Simulation summary

| Compound | Case | Functional | Remark | log10 of the relative uptake rate on W(110) versus SiO2 at 150 °C | log10 of the relative uptake rate on W(110) versus SiO2 at 250 °C | log10 of the relative uptake rate on W(110) versus SiO2 at 350 °C |
|---|---|---|---|---|---|---|
| clean W(110) compared with amorphous SiO2 with an OH density of 4.1 nm⁻² | initial uptake of trichloro(cyclopentadienyl)hafnium with no inhibitor, p_precursor = 10 Pa | transition-state theory on rev-vdW-DF2//r2SCAN+rVV10 (no better than guessing on published processes) | this method missed its lab check on sticking probabilities; first steps on ideal surfaces, not a film's selectivity; one patch of a glass that a learned potential made; the slab has a lower form; this approach missed its lab check on selectivity; uptake on SiO2 may be too low; uptake on W(110) may be too high | 2.3 | 3.1 | 3.6 |